First-principles data

At the r²SCAN level, InAlN₂ in R3m, No. 160 (under biaxial strain of -1.5% in the (101̄0) plane) shows an energy relative to the unstrained cell of 6.456 meV/atom and a mean in-plane stress, positive in tension of -5.134 GPa.

At the PBEsol+DMFT level, Ba₂InRh₃O₈ in R3m, No. 160 shows a largest lasting moment of a d shell in the paramagnet of 0.000 μB and a largest instantaneous moment of a d shell of 1.006 μB.

At the SevenNet-0 (machine-learned potential) level, Zr3Pb in Cmcm (remark: doubtful) shows an energy of formation of -0.13 eV per atom.

At the SOGGA level, KNaYScSe₄ in P2/m, No. 10 (remark: doubtful) shows a mean electron mass of 0.65 electron masses.

According to v2-sregTM, La₂TiTe in R3̄m, No. 166 (in the La₂IrTe lattice) has a net moment of 0.55 μB per atom.

According to r²SCAN, Cd₂Be₂STe₃ in P3m1, No. 156 has a calculated band gap of 0.91 eV.

At the r²SCAN level, Ru₂Ga₃ in I4/mmm, No. 139 (+1.5% axial strain in the [100] direction) shows a lattice constant c of 14.18 Å, a density of 9.856 g/cm³, a mean distance to the nearest neighbour of 2.583 Å, a shortest distance from Ru to its first shell of neighbours of 2.561 Å, a longest distance from Ru to its first shell of neighbours of 3.157 Å and a mean transverse strain of -0.455 %.

At the GGA-PBEsol level, Rb₂HOBr in P2₁/m, No. 11 (+1% axial strain in the [001] direction) shows a volume of 25.7 Å³ per atom.

According to HSE, InGa4Sb3As2 in R3m has a volume of 27.7 Å³ per atom.

According to HSE, BaCa3Si8 in R32 has a volume of 22.4 Å³ per atom.

According to DFT-LDA, InGa₂AsSb₂ in P3m1, No. 156 has a volume of 27.9 Å³ per atom.

According to HSE, α-quartz GeO2 in P3121 (+6.75% shear strain between [1-100] and [11-20]) has a calculated band gap of 5.38 eV. Experiment gives unstrained GeO2 (hexagonal, quartz type, P3121) a band gap of 6.6 eV.

According to PBEsol0+SOC, cooperite (PtS) (-1.5% axial strain in the [100] direction) has a lowest optical phonon at the zone centre (negative if imaginary) of 115.4 cm⁻¹.

At the PET-OMAD-S+D3(BJ) (machine-learned potential) level, Cs₄NaLi₃Se₄ in I4̄2m, No. 121 shows an energy of formation of -1.25 eV per atom.

At the PET-OMat-S (machine-learned potential) level, WAu₆Sn in P4/mmm, No. 123 shows a shear modulus (Hill average) of 11.82 GPa, a Young's modulus (Hill average) of 34.37 GPa, an elastic constant C11 of 146.7 GPa, an elastic constant C12 of 105.0 GPa, an elastic constant C13 of 123.0 GPa and an elastic constant C33 of 129.7 GPa.

According to PET-MAD-S 1.6 (machine-learned potential), ZrNbAlC in P-6m2 has a shear modulus (Hill average) of 101.0 GPa, a Young's modulus (Hill average) of 244.9 GPa, an elastic constant C11 of 270.6 GPa, an elastic constant C12 of 57.30 GPa, an elastic constant C13 of 96.62 GPa and an elastic constant C33 of 232.3 GPa.

According to HSE, K2GaYO4 in P2/m has a mean distance from the Y site to its 6 nearest neighbours of 2.253 Å.

According to GGA-PBEsol, Ge2N2O in Cmc21 (+2% uniaxial strain along [010]) has a static permittivity of 7.7.

According to GFN1-xTB (tight binding), MoS₃ in Imma, No. 74 (under biaxial strain of +2% in the (001) plane) has a volume of 19.7 Å³ per atom.

According to r2SCAN+rVV10, LiGaS₂ in I4̄2d, No. 122 has a hole mass (harmonic mean over directions) of 0.611 m_e.

At the PET-OMAD-S (machine-learned potential) level, CMo₂ in P3̄m1, No. 164 ((101̄0)-plane biaxial strain: +1.5%, cell clamped out of plane) shows a lowest optical phonon at the zone centre (negative if imaginary) of 159.2 cm⁻¹.

According to GGA-PBEsol, Al₆NP₅ in P3m1, No. 156 has a bulk modulus of 94 GPa.

According to HSE, NaAu₃TiTe₄ in P4̄3m, No. 215 has a calculated band gap of 1.41 eV.

According to GGA-PBEsol, CdMg3ZnS2Te3 in Cm (-2.4% biaxial strain in the (001) plane, other dimensions held) has a lowest optical phonon at the zone centre (negative if imaginary) of 32.03 cm⁻¹.

At the MACE-MPA-0 (machine-learned potential) level, AlRh2Si in P4/mmm shows an energy of formation of -0.87 eV per atom.

According to HSE, Pb₆SnTe₇ in R3̄m, No. 166 has a calculated smallest direct gap of 1.002 eV.

According to optB88-vdW, TaWNb₈ in P1̄, No. 2 has a density of states within about 0.4 eV of the Fermi level of 1.250 states/eV per atom.

At the r²SCAN level, TaMoC₂ in P6̄, No. 174 (in the TaNbC₂ lattice) shows a resistivity at 300 K of 105.3 μΩ cm.

According to r²SCAN, Ta₂VPd₉ in P3̄m1, No. 164 has a density of states within about 0.4 eV of the Fermi level of 0.717 states/eV per atom, a spin polarisation near the Fermi level of 34.42 %, a highest zone-centre vibration of the computed cell of 222.5 cm⁻¹, a largest spin moment on one atom of 2.511 μB and an energy of mixing from VPd3 and TaPd3 in the Pm-3m structure of -91.41 meV/atom.

At the r²SCAN level, WVPd₄ in P4/mmm, No. 123 shows a volume of 14.6 Å³ per atom.

At the DFT-LDA level, K2AlO2F in P-3m1 (on the lattice of K2RhO2F) shows a calculated band gap of 3.17 eV.

At the DD-RSH-CAM level, Al₂B₃N₅ in R3m, No. 160 (under biaxial strain of -1.5% in the (0001) plane) shows a calculated smallest direct gap of 5.931 eV.